First-principles data

trigonal europium magnesium hydride (Eu2MgH6) [P-3m1] by r2SCAN+SOC → magnetocrystalline anisotropy coefficient 0.66 MJ/m³, magnetocrystalline anisotropy (MCA) 0.21 meV per magnetic atom
Sr2TaMoO6 [Fm-3m] by r2SCAN+SOC → orbital moment per Ta atom (M ∥ c) -0.011 μB, orbital moment per Mo atom (M ∥ c) -0.061 μB, orbital moment per Ta atom (M ∥ a) -0.001 μB, orbital moment per Mo atom (M ∥ a) -0.058 μB
trigonal cesium antimony chloride [P-3m1] by r2SCAN+rVV10 and r2SCAN → hole-polaron mass m_pol 3.5 m_e
cubic magnesium nickel nitride (Mg2Ni6N) [Fm-3m] by DFT-r2SCAN → Curie temperature 29 K, magnetic ordering temperature in the mean-field approximation 31 K, paramagnetic Curie–Weiss temperature 31 K, magnon stiffness 1030 meV Å², exchange stiffness A 2.9 pJ/m
monoclinic lanthanum oxyorthosilicate (La2SiO5) [C2/c], electron carriers by r2SCAN+SOC → Seebeck coefficient at 600 K and a carrier concentration of 1e+21 cm⁻³ -15 uV/K
amorphous Mo64Si20Au16 by DFT-r2SCAN (remark: a learned potential made the glass) → Young's modulus 132.166 GPa
monoclinic C3HgKN3S3 [P21/m] by DFT-r2SCAN → electric field gradient V_zz at Hg -36.2 ×10²¹ V/m², asymmetry parameter of the electric field gradient at Hg 0.17
breyite (CaSiO3) [P-1], interstitial O by r2SCAN with HSE06 band edges → trap level E_t − E_v (2+/+) 0.26 eV
tetragonal FeIr8 intermetallic [I4/mmm] by r2SCAN+SOC → orbital moment per Fe atom (M ∥ c) 0.097 μB
Mg2ZnIn8 [P4/mmm] by DFT-r2SCAN → hull distance 44 meV atom⁻¹
trigonal IrO6SrTe [P312] by DFT-r2SCAN → rms displacement of Sr along c at 298 K 0.075 Å, root-mean-square displacement of strontium perpendicular to the c axis at 298 K 0.091 Å, rms displacement of Ir along c at 298 K 0.075 Å, root-mean-square displacement of iridium perpendicular to the c axis at 298 K 0.059 Å, rms displacement of Te along c at 298 K 0.075 Å, root-mean-square displacement of tellurium perpendicular to the c axis at 298 K 0.060 Å
monoclinic AsCaMn2O4 [C2] by r2SCAN+U → hull distance 163 meV atom⁻¹
tetragonal Ti2TaIr intermetallic [P42/mmc] by DFT-r2SCAN → electric field gradient V_zz at Ir -8.45 ×10²¹ V/m², asymmetry parameter of the electric field gradient at Ir 0.80, absolute value of the nuclear quadrupole coupling constant of iridium 167 MHz, maximum iridium nuclear quadrupole resonance (NQR) frequency 91.9 MHz
orthorhombic GeS2Se2Sr2 [Ama2], electron carriers by r2SCAN+SOC → Seebeck coefficient at 300 K and a carrier concentration of 1e+21 cm⁻³ -15 uV/K
orthorhombic yttrium chromium vanadium oxide (Y2CrVO8) [F222] by r2SCAN+U → single-axis rms displacement u_rms (Y, 0 K) 0.035 Å, single-axis rms displacement u_rms (Cr, 0 K) 0.037 Å, single-axis rms displacement u_rms (V, 0 K) 0.037 Å, single-axis rms displacement u_rms (O, 0 K) 0.061 Å
rhombohedral gallium chromium vanadium selenide (GaCrV3Se8) [R3m] by r2SCAN+SOC → magnetocrystalline anisotropy coefficient -0.22 MJ/m³, magnetocrystalline anisotropy (MCA) -0.096 meV per magnetic atom
cubic TiTaMoCo intermetallic [F-43m] by r2SCAN+SOC → orbital moment per Mo atom (M ∥ c) -0.006 μB
PdAu2 [C2/m] by DFT-r2SCAN → lowest volume plasmon energy E_p 23.00 eV, hyperbolic spectral bandwidth Δ(ħω) 0.00 eV
tetragonal manganese palladium telluride (MnPd7Te2) [I4/mmm] by r2SCAN+SOC → magnetocrystalline anisotropy coefficient -0.13 MJ/m³, magnetocrystalline anisotropy (MCA) -0.15 meV per magnetic atom
rhombohedral calcium bismuth zirconium oxide (Ca2BiZrO6) [R3] by DFT-r2SCAN → Zr–O nearest-neighbor distance 2.05 Å, Bi–O nearest-neighbor distance 2.19 Å, Ca–O nearest-neighbor distance 2.31 Å
Fd-3m Si(111)/Fm-3m K2PdCl6(111) stack by r2SCAN+rVV10 → interface separation energy 1.53 J/m^2, potential step due to the interface dipole -1.58 eV
CaMgGe2O6 [C2/c], Sb on Ge's site, in the growth that favours it most by r2SCAN with HSE06 band edges → ΔE_f(q = +1) with the Fermi energy at the VBM -1.29 eV, ΔE_f(q = 0) with the Fermi energy at the VBM 2.23 eV, ΔE_f(q = -1) with the Fermi energy at the VBM 6.09 eV
monoclinic CaIrZn intermetallic [C2/m] by DFT-r2SCAN → electric field gradient V_zz at Ir -3.36 ×10²¹ V/m², asymmetry parameter of the electric field gradient at Ir 0.84
triclinic C34H26O4 [P-1] by r2SCAN+rVV10 shifted to the HSE06 gap → 589 nm absorption coefficient due to k-conserving transitions 27 per μm